DFT results

Y₂Mn₃NiSi₄ (P4̄m2, no. 115) / PBEsol / magnetization M: 0.3 Bohr magnetons per atom